DFT results

PBEsol run on MnKSbCl₆ (space group P312), Kᵢ⁰, relative to the pure elements, supercell of 27 atoms finished: defect formation energy = -0.7 eV
mBEEF run on AgNiMg₂ (space group Fm-3m) finished: density of states within about 0.4 eV of the Fermi level = 0.409 states/eV per atom
PBEsol run on In₂ZnSc (space group Cmcm) finished: bulk modulus = 74 GPa
OFR2 run on AlB2-type Ga₂Ba, V_Ba⁰, in the barium-rich limit, using a cell of 24 atoms (remark: doubtful: it includes the strain energy of another functional's geometry) finished: defect formation energy = 3.3 eV
rVV10 run on GaMn₂W (space group Fm-3m) finished: density of states within about 0.4 eV of the Fermi level = 0.845 states/eV per atom, spin polarisation near the Fermi level = -49.12 %, largest spin moment on one atom = 0.569 μB
PBEsol+DMFT run on ScFeCo2C (space group P4/mmm) finished: largest lasting moment of a d shell in the paramagnet = 0.568 μB, largest instantaneous moment of a d shell = 1.794 μB, mass enhancement of the quasiparticles = 1.875
r2SCAN run on AlCr₂ (space group P-3m1) finished: density of states within about 0.2 eV of the Fermi level = 0.591 states/eV per atom, mean Fermi velocity = 4.195 10⁵ m/s
HSE06+D3 run on PdLi₂Br₆ (space group P-31m), sheet, thickness of 4 layers finished: theoretical smallest direct gap = 2.246 eV
PBEsol run on PdFeMn₂Ti₄ (space group I-4m2) finished: energy of formation = -0.4 eV/atom
HSE06 run on Sn₂Zn₂NaK₃ (space group Pm) finished: theoretical widest gap near the Fermi level = 0.450 eV, theoretical gap between filled and empty levels = 0.450 eV
HSE06 run on SnIn₂ZnAs₄ (space group I-42m), Au_Zn, sublattice concentration 1/4 (remark: doubtful: it includes the strain energy of another functional's geometry) finished: substitution energy = 1.5 eV
r2SCAN+D3(BJ) run on NbMo₂TiS₈ (space group Imm2), Oᵢ⁰, 24 atoms per supercell finished: largest shift of a host atom = 0.731 Å
HSE06 run on BeLiAs (space group P6₃mc), (11-20) facet, 5.8-Å-thick slab finished: electron affinity = 3.7 eV
r2SCAN-L run on MoHf₂SnS₈ (space group C2/m), V_S⁰ (next to 2 Hf and 1 Mo), 24 atoms per supercell finished: density of states within about 0.4 eV of the Fermi level = 0.352 states/eV per atom
PET-MAD-S 1.6 (machine-learned potential) run on Cs2Rb4Au6SbAs3 (space group Pm) finished: energy of formation = -0.6 eV/atom
PBEsol run on VZnAgO₄, (100) film, ~8 Å thick, outermost O replaced by Se finished: mean distance to the nearest neighbour = 1.933 Å, height between the outermost atoms = 8.465 Å, distance from a replaced site to the nearest atom of the rest of the film = 2.287 Å